formula & symmetry & system & experimental value & theory & remark & result \\
\hline
Ag$_{2}$GeTe$_{3}$ & Cmc2$_{1}$ & - & Ag2GeTe3 (phase not stated): band gap = 0.25 eV (electrical) & hybrid DFT (HSE06) & - & theoretical energy band gap 0.74 eV \\
Sr$_{3}$Ga$_{2}$Se$_{6}$ & I4/mmm & - & - & DFT-PBEsol & - & average volume per atom 26.9 Å³/atom \\
TaCo3Al2 & P4/mmm & - & - & DFT-PBEsol & - & optical reflectivity at a wavelength of 589 nm 54.00 %; refractive index n (λ = 589 nm) 3.137; refractive index n (λ = 193 nm) 1.767; imaginary part of the refractive index at 193 nm 2.452 \\
SrCaAg2O4 & C2/c & - & - & hybrid DFT (HSE06) & - & mass per unit volume 5.825 g/cm³; avg. NN distance r$_{NN}$ 2.147 Å; cell length a 9.823 Å; b-axis length 9.431 Å; unit cell dimension c 7.034 Å; lattice angle β of the conventional cell 134.5 deg \\
C$_{6}$NH$_{6}$Br$_{3}$ & P2$_{1}$/m & (001) in-plane biaxial strain of -2% & - & rev-vdW-DF2 & - & theoretical energy band gap 3.39 eV \\
Ti2NiCd5 & I4/mmm & - & - & MACE-MPA-0 (machine-learned potential) & - & c$_{44}$ 46.91 GPa; Voigt-Reuss-Hill Poisson ratio ν$_{VRH}$ 0.343; polycrystalline P-wave velocity 3.881 km s⁻¹; polycrystalline shear wave velocity 1.898 km s⁻¹; elastic Debye temperature θ$_{D}$ 240.2 K \\
MoRhNi$_{2}$ & P4/mmm & - & - & DFT (r2SCAN) & - & magnetization M 0.26 μB per atom \\
Ag$_{3}$CuS$_{2}$ & I4$_{1}$/a & (001) in-plane biaxial strain of +1.6% & - & DFT-PBEsol & doubtful & m$_{h}$* (harmonic average over directions) 0.588 mₑ \\
ordered Si$_{2.5}$Ge$_{1.5}$C & R3m & - & - & DFT-PBEsol & - & E$_{f}$ 0.34 eV/atom \\
TaTi$_{2}$W$_{3}$Al$_{2}$ & C2 & - & - & r²SCAN+rVV10 & doubtful: it includes the strain energy of another functional's geometry & E$_{f}$ -0.14 eV/atom \\
CaTiPb$_{2}$O$_{6}$ & P4mm & - & - & DFT (r2SCAN) & - & m$_{h}$* (harmonic average over directions) 0.749 mₑ \\
Hf$_{3}$IrAu$_{2}$Al$_{3}$ & P$\bar{6}$2m & pressurized to 12 GPa & - & DFT (r2SCAN) & - & cell length a 6.542 Å; unit cell dimension c 4.025 Å; mass per unit volume 13.38 g/cm³; avg. NN distance r$_{NN}$ 2.597 Å \\
Co$_{5}$In$_{2}$Ni & R3m & cell parameters taken from Co$_{5}$Pd$_{2}$Ni & - & DFT-PBEsol & - & avg. NN distance r$_{NN}$ 2.425 Å; mean distance between the indium site and the 12 closest atoms 2.619 Å \\
Cu$_{4}$P$_{6}$N$_{12}$O & I$\bar{4}$3m & - & - & PET-OMat-S (machine-learned potential) & - & K$_{0}$ 143 GPa \\
barium zinc oxide (BaZnO$_{2}$) & P3$_{1}$21 & - & - & hybrid DFT (HSE06) & - & E$_{f}$ -2.15 eV/atom \\
magnetite (ferrosoferric oxide) & Fd$\bar{3}$m & [110]–[001] shear strain: +3% & - & DFT (r2SCAN) & doubtful: the cells may differ in a second way, such as a distortion that only some of them made, so their differences needn't come from the stated change & avg. NN distance r$_{NN}$ 1.923 Å; d$_{min}$(O–first shell) 1.873 Å; longest O bond length in the first coordination shell 2.058 Å \\
Ba2CuAsBi & Cmc21 & - & - & DFT-PBEsol & - & theoretical energy band gap 0.00 eV \\
Hf$_{4}$Fe$_{3}$Ir & P4/mmm & - & - & DFT (r2SCAN) & - & E$_{f}$ -0.36 eV/atom \\
CaHfN$_{2}$O$_{8}$ & P$\bar{3}$ & - & - & MACE-MPA-0 (machine-learned potential) & without LO-TO splitting & highest optical phonon frequency at Γ 975 cm-1 \\
Mo$_{3}$Rh$_{4}$Ir & Cmm2 & - & - & DFT-PBEsol & - & theoretical energy band gap 0.00 eV \\
K$_{2}$InH$_{5}$ & P4/mmm & - & - & RPA@r²SCAN & doubtful: it includes the strain energy of another functional's geometry & E$_{f}$ -0.07 eV/atom \\
ordered In$_{0.25}$Al$_{0.75}$S & P6$_{3}$mc & (0001) in-plane biaxial strain of +2% & - & HSE06+D3 & - & out-of-plane strain normal to (0001) -0.954 % \\
Mn$_{5}$Ni & P4/mmm & - & - & PET-OMat-S (machine-learned potential) & - & average volume per atom 11.3 Å³/atom \\
CuAuAgSn$_{2}$ & P3m1 & - & - & optB88-vdW & doubtful: it relaxed to a cell whose proportions differ from the given one's by over 8% & average volume per atom 21.2 Å³/atom \\
LiBa$_{4}$Bi$_{3}$O$_{12}$ & Im$\bar{3}$m & - & - & hybrid DFT (HSE06) & - & avg. NN distance r$_{NN}$ 2.248 Å; cell length a 8.482 Å; mean distance between the bismuth site and the 6 closest atoms 2.081 Å \\
CTe2 & P42/mnm & - & - & rVV10 & - & average volume per atom 35.0 Å³/atom \\
Ti$_{15}$Cd$_{6}$Bi$_{2}$As & Fmmm & - & - & DFT-PBEsol & - & elastic Debye temperature θ$_{D}$ 296.4 K \\
PbHgSe$_{2}$ & P3m1 & - & - & DFT (r2SCAN) & - & mass per unit volume 7.783 g/cm³; avg. NN distance r$_{NN}$ 2.732 Å; cell length a 4.348 Å; unit cell dimension c 7.373 Å; mean distance between the lead site and the 4 closest atoms 3.013 Å \\
L12 TiPd$_{3}$ & Pm$\bar{3}$m & +2.4% (111) biaxial strain, out-of-plane dimension fixed & - & SevenNet-l3i5 (machine-learned potential) & - & E$_{strain}$ 19.20 meV/atom; mean in-plane normal stress in the tension-positive convention 7.906 GPa \\
IrGe$_{4}$ & P3$_{1}$21 & - & - & DFT (r2SCAN) & - & average volume per atom 17.5 Å³/atom \\
Cr$_{4}$FeIr$_{4}$ & Imm2 & - & - & LDA (VWN) & doubtful: the average over energy may be far from the value at the Fermi level itself, and can even change the other way & electronic DOS in a window of about ±0.2 eV centered on the Fermi energy 1.220 states/eV per atom \\
Cu2HfSSe2 & C2/m & - & - & hybrid DFT (HSE06) & - & average volume per atom 20.4 Å³/atom \\